{"formula": "amorphous oxide with a metal composition of In:Ga:Zn = 1:2:1", "case": "O atom (bonded to 2 In, 1 Ga and 1 Zn; 2.76 Å from the defect) at an O vacancy holding two H (charge 0; as two H on metals; the missing O was bonded to 1 In, 1 Ga and 1 Zn; nearest metals Zn at 1.8 Å, Ga at 2.1 Å, In at 2.6 Å, Ga at 3.1 Å and Ga at 3.2 Å)", "xc": "HSE06 on r2SCAN geometries", "remark": "such values missed their lab check; a learned potential made the glass", "oxygen-17 quadrupolar coupling C_Q [MHz]": 4.82}
{"formula": "AlN(0001) surface with spectator H adatoms away from the reaction site", "case": "reaction GaCl(g) + NH2* → NH(GaHCl)* (insertion in a surface bond) at a surface Al atom, 3/4 ML H, with an H-terminated Al neighbour, 1.00 nm² supercell", "xc": "rev-vdW-DF2//r2SCAN+rVV10", "remark": "not checked against measurements; a lower path may exist; other bonds change too; the surface rearranged as it relaxed", "ΔE‡_rev [eV]": 1.76}
{"formula": "the aqueous cleavage of the Si-Si bond of Si(OH)3-SiH2SiH3 (a cluster model of silicon) by water", "case": "3 further explicit waters, in pure water, associative path", "xc": "DLPNO-CCSD(T)/CBS//B3LYP-D4 plus ωB97M-V/SMD solvation", "remark": "this method missed its lab check; in ωB97M-V/SMD it lies below a neighboring minimum, so is no barrier from that side", "Gibbs free energy change at 25 °C from the separated reactants to transition state 1 (Si-O bond-forming step) [kJ/mol]": 55.0}
{"formula": "Al(N(CH3)2)2(Me-amd) adsorbed on Al/Cu-terminated η2-CuAl(001) (axes b < c < a)", "case": "Me-amd: N,N'-dimethylacetamidinate", "xc": "rev-vdW-DF2", "remark": "this method missed its lab check", "E_ads (negative if bound) [eV]": -3.05, "formation energy w.r.t. Al(s) + CH4(g) + NH3(g) + H2(g) [eV]": 3.66}
{"formula": "amorphous In-Zn mixed oxide with a molar In-to-Zn ratio of 5:1", "case": "Zn atom (bonded to 4 O; 2.37 Å from the defect) at interstitial H (charge -1; as a hydroxyl; nearest metals Zn at 2.4 Å, In at 2.6 Å, In at 2.9 Å, In at 3.0 Å and In at 3.0 Å)", "xc": "HSE06 on r2SCAN geometries", "remark": "such values missed their lab check; a learned potential made the glass; the structure isn't a minimum in HSE06; it may ionize in a larger cell; metals trap two of the electrons, and in HSE06 such forms are almost never as stable as charge +1; includes a lasting rearrangement of the glass", "QCC C_Q for Zn-67 [MHz]": 16.1}
{"formula": "zinc-blende GaP", "sg": "F-43m", "case": "Sn on P's site, charge 0, spin 1/2, about C1 symmetry, nucleus: Sn with 4 Ga at 2.52 to 2.66 Å, part of the defect and with the most spin", "xc": "PBEsol on HSE06 geometries", "remark": "the isotropic part lacks core polarization", "¹¹⁹Sn isotropic hyperfine parameter [MHz]": 49.5, "axial component b of the tin-119 hyperfine tensor (A∥ = A_iso + 2b) [MHz]": -246}
{"formula": "baddeleyite (zirconium dioxide)", "case": "Ti_Zr-N_O, ground-state configuration in each charge state", "xc": "r2SCAN", "remark": "the supercell may bias an open shell's anisotropy; not checked against measurements", "linear strain dependence of the formation energy under in-plane biaxial tension on (001), defect charge +2, Fermi level pinned at the valence band edge [meV/%]": 111, "linear coefficient of E_f(ε) for uniaxial stress in the [100] direction, ε > 0 in tension, charge state +2, εF at the VBM [meV/%]": 48}
{"formula": "α-cristobalite SiO2(101) surface with 4.9 single silanol groups per nm²", "case": "band of the bend of OH bonded to Ru and Si (one mode per cell) at the reacting site after the step O-Ru(C5H5)* + H2O → O-Ru(OH)* + CpH (earlier: RuCp2 binds at O-H and loses Cp as CpH), 1.6 nm² surface cell", "xc": "r2SCAN+rVV10", "remark": "such values missed their lab check in r2SCAN+rVV10; the product may have lower forms", "harmonic vibrational wavenumber ν̃ [1/cm]": 956}